First-principles data

Within MACE-MPA-0 (machine-learned potential), a TiZrSi4(010) slab in Amm2 (t_film = 5.4 Å) is found to have a surface energy of 2.0 J/m2.